First-principles data

crystal	space group	system	theory	remark	result
SrHf0.125Zr0.875O3	I4/mcm	random-alloy phase	r²SCAN	The cell didn't keep the structure that is given, since the atoms of one kind of site moved 0.37 Å together, so its values are those of a distorted form	mean lengths of the given structures bonds (Hf–O) 2.08 Å; mean lengths of the given structures bonds (Zr–O) 2.10 Å
Zn0.938Pt0.062O	P63mc	random alloy	r²SCAN	The cell didn't keep the structure that is given, since its atoms moved up to 1.2 Å from their sites, so its values are those of a distorted form	mean lengths of the given structures bonds (Zn–O) 1.98 Å; mean lengths of the given structures bonds (Pt–O) 2.11 Å
Mg0.75Cr0.25O	Fm-3m	random-alloy phase	r²SCAN	The cell didn't keep the structure that is given, since it was strained by 5%, so its values are those of a distorted form	mean lengths of the given structures bonds (Mg–O) 2.12 Å; mean lengths of the given structures bonds (Cr–O) 2.18 Å
Ge0.733In0.267Te	Fm-3m	random-alloy phase	r2SCAN+rVV10	The cell didn't keep the structure that is given, since the atoms of one kind of site moved 0.13 Å together, so its values are those of a distorted form	mean lengths of the given structures bonds (Ge–Te) 3.02 Å; mean lengths of the given structures bonds (In–Te) 3.09 Å
BN0.964Sb0.036	P2_1/m	random-alloy phase	r2SCAN+rVV10	The cell didn't keep the structure that is given, since its atoms moved up to 2.7 Å from their sites and it was strained by 63%, so its values are those of a distorted form	mean lengths of the given structures bonds (B–N) 2.17 Å; mean lengths of the given structures bonds (B–Sb) 2.78 Å
Sr1.125Ca1.875SiO	Pnma	random alloy	r2SCAN+rVV10	The cell didn't keep the structure that is given, since the atoms of one kind of site moved 0.30 Å together, so its values are those of a distorted form	mean lengths of the given structures bonds (Sr–O) 2.50 Å; mean lengths of the given structures bonds (Ca–O) 2.38 Å
Ge0.25Pt0.75O2	P4_2/mnm	random-alloy phase	r²SCAN	The cell didn't keep the structure that is given, since the atoms of one kind of site moved 0.22 Å together, so its values are those of a distorted form	mean lengths of the given structures bonds (Ge–O) 1.91 Å; mean lengths of the given structures bonds (Pt–O) 2.00 Å
Sn0.25Pt0.75O2	P4_2/mnm	random-alloy phase	r²SCAN	The cell didn't keep the structure that is given, since the atoms of one kind of site moved 0.23 Å together, so its values are those of a distorted form	mean lengths of the given structures bonds (Sn–O) 2.05 Å; mean lengths of the given structures bonds (Pt–O) 2.01 Å
V0.125Sn0.875O2	Cmmm	random-alloy phase	r2SCAN+U	The cell didn't keep the structure that is given, since the atoms of one kind of site moved 0.13 Å together, so its values are those of a distorted form	mean lengths of the given structures bonds (V–O) 1.98 Å; mean lengths of the given structures bonds (Sn–O) 2.06 Å
Ti0.25Re0.75	P63/mmc	random alloy	r²SCAN	The cell didn't keep the structure that is given, since the atoms of one kind of site moved 0.42 Å together, its atoms lie 0.39 Å (rms) from their sites and it was strained by 11%, so its values are those of a distorted form	mean lengths of the given structures bonds (Ti–Ti) 2.87 Å; mean lengths of the given structures bonds (Ti–Re) 2.81 Å; mean lengths of the given structures bonds (Re–Re) 2.83 Å
Pb0.733La0.267S	Fm-3m	random-alloy phase	r2SCAN+rVV10	The cell didn't keep the structure that is given, since its atoms lie 0.37 Å (rms) from their sites and it was strained by 5%, so its values are those of a distorted form	mean lengths of the given structures bonds (Pb–S) 3.09 Å; mean lengths of the given structures bonds (La–S) 2.92 Å
SrZr0.375Sn0.625O3	I4/mcm	random-alloy phase	r²SCAN	The cell didn't keep the structure that is given, since the atoms of one kind of site moved 0.33 Å together, so its values are those of a distorted form	mean lengths of the given structures bonds (Zr–O) 2.09 Å; mean lengths of the given structures bonds (Sn–O) 2.06 Å